{"compound": "gas-phase dissociative electron attachment e⁻ + Htfac → CH3C(O)CHCCF3 + OH⁻", "system": "parent molecule: trifluoroacetylacetone (enol)", "method": "r2SCAN-D4//ωB97X-D3(BJ)", "remark": "not checked against measurements", "thermochemical threshold energy at 0 K [eV]": 3.42}
{"compound": "N on O's site in amorphous In-Ga oxide (In:Ga = 1:2)", "system": "at an O site originally bonded to Ga at 1.87 Å, Ga at 1.88 Å, Ga at 2.04 Å", "method": "HSE06", "remark": "a learned potential made the glass; not checked against measurements, and a related check on crystals missed; one site in one model", "transition level above valence band (+1/-1) [eV]": 2.12}
{"compound": "reaction of adsorbed NbBr2 with adsorbed H to form adsorbed NbBr and adsorbed HBr on the Si-terminated (10-12) facet of NbSi2", "method": "harmonic transition-state theory on optB88-vdW//rev-vdW-DF2", "remark": "the same calculation in rev-vdW-DF2 missed its lab check on barriers", "log10 of the backward rate constant in s⁻¹ (300 °C, per site at unit coverages)": 12.1}
{"compound": "gas-phase reaction Zr(MeCp)2Me(OMe) → Zr(MeCp)Me(OMe) + MeCp", "method": "ωB97M(2)//PBE0-D3(BJ)", "remark": "not checked against measurements", "bond dissociation enthalpy at 298 K [kJ/mol]": 399.3}
{"compound": "MgO", "space_group": "Fm-3m", "system": "As on O's site", "method": "HSE06", "remark": "not checked against measurements", "zero phonon line (hole capture at charge -1) [eV]": 3.33, "relaxation energy (hole capture at charge -1) [eV]": 1.02, "mean phonon energy (hole capture at charge -1) [meV]": 70, "lower bound on the Huang Rhys factor (hole capture at charge -1)": 14.4, "classical barrier to nonradiative capture (hole capture at charge -1) [eV]": 1.32, "emission peak if radiative (hole capture at charge -1) [eV]": 2.31}
{"compound": "HfZrO4 (hafnium zirconate)", "space_group": "Pc", "system": "Al_Zr-Al_Zr pair, ferroelectric orthorhombic phase with alternating (001) planes of Hf and Zr, q = -2", "method": "r²SCAN", "remark": "such values missed their lab check", "initial-state O 1s binding-energy shift from the perfect crystal (one atom 1.0 Å from the defect's centre) [eV]": -0.73, "initial-state O 1s binding-energy shift from the perfect crystal (one atom 1.7 Å from the defect's centre) [eV]": -1.29, "initial-state O 1s binding-energy shift from the perfect crystal (one atom 2.3 Å from the defect's centre) [eV]": -0.62, "initial-state O 1s binding-energy shift from the perfect crystal (one atom 2.4 Å from the defect's centre) [eV]": -0.54, "initial-state O 1s binding-energy shift from the perfect crystal (one atom 2.7 Å from the defect's centre) [eV]": -0.36, "initial-state O 1s binding-energy shift from the perfect crystal (one atom 2.8 Å from the defect's centre, the lower in value of 2 sorts there) [eV]": -0.53}
{"compound": "monoclinic hafnium(IV) oxide", "space_group": "P2_1/c", "system": "point defect Mg_Hf, energetically preferred configuration in each charge state", "method": "DD-r2SCAN", "remark": "not checked against measurements", "lowest principal value of the elastic dipole (positive if it expands the crystal) (charge -2, Fermi level at the valence band top) [eV]": -2.6, "middle principal value of the elastic dipole (positive if it expands the crystal) (charge -2, Fermi level at the valence band top) [eV]": 0.9, "highest principal value of the elastic dipole (positive if it expands the crystal) (charge -2, Fermi level at the valence band top) [eV]": 8.3}
{"compound": "reaction TaBr* + H* → Ta* + HBr* on Al-terminated Al3Ta(110)", "method": "harmonic transition-state theory on RPBE//rev-vdW-DF2", "remark": "a lower minimum lies just before the saddle", "log10 of the forward rate constant in s⁻¹ (200 °C, per site at unit coverages)": -8.4, "log10 of the forward rate constant in s⁻¹ (300 °C, per site at unit coverages)": -4.6, "log10 of the forward rate constant in s⁻¹ (400 °C, per site at unit coverages)": -2.0}
{"compound": "MoP (molybdenum monophosphide)", "space_group": "P-6m2", "system": "free-standing [2-1-10] nanowire (d = 0.58 nm), longitudinal transport at 300 K, one 6-atom Mo3P3 unit per period", "method": "PBEsol + non-self-consistent spin-orbit coupling on rescaled r2SCAN geometries", "remark": "not checked against measurements; functionals differ widely on its moments; its moments gain little, and may vanish with more k-points", "ballistic conductance (Fermi level shifted by -0.2 eV) [G₀]": 2.29, "ballistic conductance (Fermi level shifted by -0.1 eV) [G₀]": 2.98, "ballistic conductance (Fermi level shifted by +0.1 eV) [G₀]": 3.12, "ballistic conductance (Fermi level shifted by +0.2 eV) [G₀]": 1.23}
{"compound": "reaction SiF3(OSiH3)(g) + e⁻ → SiF2(OSiH3)⁺(g) + F(g) + 2e⁻", "method": "B2GP-PLYP-D3(BJ)//ωB97X-D3(BJ)", "remark": "not checked against measurements", "thermochemical threshold energy at 0 K [eV]": 14.81}
{"compound": "wurtzite zinc monoxide", "space_group": "P6_3mc", "system": "point defect Os_Zn, charge +2, atom: Zn with 3 O at 1.90 Å, 5.3 Å from the defect", "method": "PBEsol ΔSCF on r2SCAN geometries", "remark": "such values missed their lab check, which had only other elements; less sure, as charge may have moved towards the hole", "core-level Zn 2p binding-energy shift (relative to the perfect crystal) [eV]": 1.32}
{"compound": "a rearranged form of hydroxylated hexagonal La2O3(0001), with OH, after adsorbing 1.7 HCl per nm²", "system": "1.20 nm² cell", "method": "r2SCAN+rVV10", "remark": "a rebuilt layer, which a real surface needn't reach", "mean Bader charge (added H bonded to 1 La and 1 O) [e]": 0.58, "mean H-La bond length (added H bonded to 1 La and 1 O) [Å]": 2.594, "mean H-O bond length (added H bonded to 1 La and 1 O) [Å]": 0.995}